Computed values

Crystal & Symmetry & Theory & Result \\
\hline
intermetallic ScAu$_2$Zn$_2$Ga & P$\bar{3}$m1, no. 164 & r2SCAN meta-GGA & electrons per atom (filled shells, Sc 3d) 2.1; band centre from the Fermi level (filled shells, Sc 3d) -2.32 eV; electrons per atom (filled shells, Au 5d) 9.7; band centre from the Fermi level (filled shells, Au 5d) -5.25 eV; electrons per atom (filled shells, Zn 3d) 10; band centre from the Fermi level (filled shells, Zn 3d) -7.80 eV \\
C$_{16}$H$_{11}$NO$_3$ & P$\bar{1}$, no. 2 & r²SCAN+rVV10 & electrons per atom (filled shells, C 2p) 2.7; band centre from the valence band top (filled shells, C 2p) -5.48 eV; electrons per atom (filled shells, H 1s) 0.6; band centre from the valence band top (filled shells, H 1s) -6.63 eV; electrons per atom (filled shells, O 2p) 4.6; band centre from the valence band top (filled shells, O 2p) -4.37 eV \\
Na$_3$In$_3$GeI$_8$ & R$\bar{3}$m, no. 166 & r²SCAN+rVV10 & electrons per atom (filled shells, In 5s) 2.0; band centre from the valence band top (filled shells, In 5s) -2.98 eV; electrons per atom (filled shells, In 5p) 0.9; electrons per atom (filled shells, Ge 4s) 2.0; band centre from the valence band top (filled shells, Ge 4s) -7.07 eV; electrons per atom (filled shells, Ge 4p) 1.8 \\
Ac$_2$WN$_4$ (actinium tungsten nitride) & C2/m, no. 12 & r2SCAN meta-GGA & electrons per atom (filled shells, Ac 6d) 1.3; band centre from the valence band top (filled shells, Ac 6d) -2.37 eV; electrons per atom (filled shells, Ac 5f) 0.4; band centre from the valence band top (filled shells, Ac 5f) -1.89 eV; electrons per atom (filled shells, W 5d) 3.7; band centre from the valence band top (filled shells, W 5d) -3.37 eV \\